Computed values

| formula | symmetry | measured | method | remark | ΔHf [eV atom⁻¹] |
|---|---|---|---|---|---|
| Zn4SeS3Br4 | P1, No. 1 | - | WC | doubtful: it includes the strain energy of another functional's geometry | -0.65 |
| InAl3N2As2 | Cm | - | SCAN+rVV10 | - | -0.56 |
| LaY3Ag2 | P4/mmm, No. 123 | - | HSE | doubtful: it includes the strain energy of another functional's geometry | -0.21 |
| WAl3 | P4/mmm, No. 123 | - | HSE | - | 0.05 |
| Li2Au2TiS4 | I-42m, No. 121 | - | GGA-PBEsol | - | -0.88 |
| SrLaAgS3 | C2/m | - | GGA-PBEsol | - | -1.66 |
| tetragonal GeO2 | - | formation enthalpy -580 kJ/mol (α, tetragonal) | LDA | - | -2.02 |
| Ru2Ir3Ag | P4/mmm, No. 123 | - | r²SCAN-L | - | 0.09 |
| ScAl5N6 | P3m1 | - | r²SCAN | - | -1.67 |
| In5Ga2Sb7 | I-4m2, No. 119 | - | GGA-PBEsol | - | -0.08 |
| SrZrSb | I4/mmm, No. 139 | - | r²SCAN | - | -0.83 |
| KAlPH | P6_3mc, No. 186 | - | AM05 | - | -0.50 |
| Eu2Ag2Al | Immm, No. 71 | - | BEEF-vdW | - | -0.31 |
| V2TaIr | P4_2/mmc, No. 131 | - | GGA-PBEsol | - | -0.41 |
| BeZnPb2P2As2 | P1, No. 1 | - | optB86b-vdW | doubtful: it includes the strain energy of another functional's geometry | 0.00 |
| TiNbCAs | P-6m2 | - | optB88-vdW | - | -0.88 |